Simulation summary

Mg$_{2}$ZrLi (P4/mmm)
functional: PBEsol
density of states within about 0.2 eV of the Fermi level: 0.766 states/eV per atom
mean Fermi velocity: 4.130 10⁵ m/s
shear modulus (Hill average): 20.92 GPa
Young's modulus (Hill average): 53.01 GPa
elastic constant C11: 60.37 GPa
elastic constant C12: 39.43 GPa

HfPd$_{5}$ (Cmmm), lattice parameters set to VPd$_{5}$ values
functional: PBEsol
remark: without LO-TO splitting
highest zone-center phonon: 243 cm⁻¹

Ta5Nb (Cmmm)
functional: PBEsol
lowest optical phonon at the zone centre (negative if imaginary): 81.90 cm⁻¹

YScInN3 (P3m1), -2% biaxial strain in the (0001) plane
functional: PBEsol
volume: 12.3 Å³ per atom

PtTe (R$\bar{3}$m), +1.2% [1$\bar{1}$00] uniaxial strain
functional: HSE06+D3(BJ)
density of states within about 0.2 eV of the Fermi level: 0.369 states/eV per atom
mean Fermi velocity: 10.10 10⁵ m/s
energy relative to the unstrained cell: 0.657 meV/atom
uniaxial stress, positive in tension: 0.878 GPa

HgBe$_{3}$Se$_{3}$Te (P3m1)
functional: r2SCAN
lowest optical phonon at the zone centre (negative if imaginary): 11.80 cm⁻¹

delta′-niobium mononitride
functional: r2SCAN
formation energy: -1.36 eV per atom
experimental value: NbN (phase not stated): formation enthalpy -235.1 kJ/mol (298 K)

magnesium indium sulfide (MgIn$_{2}$S$_{4}$) (I$\bar{4}$2m)
functional: PBEsol
bulk modulus: 32 GPa

ordered BeZn$_{0.5}$Hg$_{0.5}$Se$_{2}$ (I$\bar{4}$)
functional: r2SCAN
volume: 21.1 Å³ per atom

FrK2F3 (P-3m1), -1.2% uniaxial strain along [0001]
functional: PBEsol
energy relative to the unstrained cell: 0.291 meV/atom
uniaxial stress, positive in tension: -0.353 GPa

Ag (Fm-3m), +3% biaxial strain in the (111) plane, other dimensions held
functional: PBEsol
resistivity from phonons at 300 K (in the basal plane): 2.154 μΩ cm
resistivity from phonons at 300 K (along c): 2.045 μΩ cm
electron-phonon coupling constant λ: 0.157
electrons' mean free path at 300 K: 42.16 nm
experimental value: unstrained Ag (Fm-3m): resistivity 1.61 μΩ cm (298 K, high purity), electron–phonon coupling constant 0.1 (point-contact (transport-like) lambda, free-electron model, point-contact spectroscopy); unstrained Ag (fcc, Fm-3m): resistivity 1.61 μΩ cm (298 K)

Li4Sr3SnSiN6 (Cm)
functional: r2SCAN
volume: 13.4 Å³ per atom